First-principles data

We ran r²SCAN molecular dynamics on the recoil ejection of AlF from the surface of initially unterminated α-Al2O3(0001) carrying O-to-2 F replacements at 7.3 per nm² (outward-normal kick to the whole AlF group incl. shared ligands, 2 Al-O, 3 Al-F and 1 F-Al bonds to the surface, Al 1.30 Å below the highest atom, 1.37 nm² cell, 0 K) (remark: not checked against measurements) and found that its estimated outward kinetic energy of the ejected AlF3 after a recoil of 9.348 eV is 0.32 eV, its estimated outward kinetic energy of the ejected AlF3 after a recoil of 10.01 eV is 0.85 eV, its estimated outward kinetic energy of the ejected AlF3 after a recoil of 12.92 eV is 3.19 eV and its estimated outward kinetic energy of the ejected AlF3 after a recoil of 19.57 eV is 7.00 eV.